| Compound | Symmetry | Case | Theory | Remark | Result |
|---|---|---|---|---|---|
| m-ZrO2 | - | rhodium dopant on a zirconium site (Rh_Zr), charge +2, spin 3/2, about C1 symmetry, nucleus: O with 1 Rh at 2.13 Å and 3 Zr at 2.20 to 2.50 Å, 2.13 Å from the atom with the most spin | DFT-HSE06 | a lower, rearranged state exists | Fermi contact hyperfine coupling a_iso of ¹⁷O -4.11 MHz; anisotropic part b of the ¹⁷O hyperfine interaction (A∥ = a_iso + 2b) -2.11 MHz; ¹⁷O C_Q -4.48 MHz; EFG asymmetry (V_xx − V_yy)/V_zz 0.25; Voronoi spin population of the atom 0.056 electrons; atomic s spin population ρ_s (PAW sphere) 0.002 electrons |
| ferroelectric orthorhombic HfO2 | - | titanium–oxygen defect pair (Ti_Hf–O_i), charge +1, spin 1/2, about C1 symmetry, nucleus: O with 3 Hf at 2.05 to 2.13 Å and 1 Ti at 2.70 Å, 2.52 Å from the atom with the most spin | r2SCAN on HSE06 geometries | this charge is never the stable one; the electron may be partly the host's own; in a test radical the isotropic part was over 25% off the all-electron value | Fermi contact hyperfine coupling a_iso of ¹⁷O -9.79 MHz; anisotropic part b of the ¹⁷O hyperfine interaction (A∥ = a_iso + 2b) -5.50 MHz |
| theta-Al2O3 | No. 12 | magnesium–nitrogen defect pair (Mg_Al–N_O), charge +1, spin 1/2, on the O site with 3 Al at a mean 1.83 Å and the Al site with 6 O at a mean 1.93 Å, about C1 symmetry, nucleus: O with 3 Al at 1.78 to 2.02 Å and 1 Mg at 2.02 Å, 3.08 Å from the atom with the most spin | DFT-HSE06 | - | Fermi contact hyperfine coupling a_iso of ¹⁷O -2.81 MHz; anisotropic part b of the ¹⁷O hyperfine interaction (A∥ = a_iso + 2b) -1.91 MHz; ¹⁷O C_Q 2.43 MHz; EFG asymmetry (V_xx − V_yy)/V_zz 0.55; Voronoi spin population of the atom 0.010 electrons; p contribution to the site's PAW-sphere spin magnetisation 0.008 electrons |
| ordered Hf0.5Zr0.5O2 | No. 7 | fluorine–gallium defect pair (F_O–Ga_Hf), polar orthorhombic phase, Hf and Zr in alternate (001) planes, charge -1, spin 1/2, on the O site with 2 Hf and 1 Zr at a mean 2.11 Å, about C1 symmetry, nucleus: O with 1 Ga at 1.98 Å, 2 Zr at 2.15 to 2.21 Å and 1 Hf at 2.21 Å, 1.98 Å from the atom with the most spin | PBEsol on HSE06 geometries | this charge is never the stable one | Fermi contact hyperfine coupling a_iso of ¹⁷O -74.8 MHz; anisotropic part b of the ¹⁷O hyperfine interaction (A∥ = a_iso + 2b) -7.24 MHz; ¹⁷O C_Q 1.38 MHz; Voronoi spin population of the atom 0.058 electrons |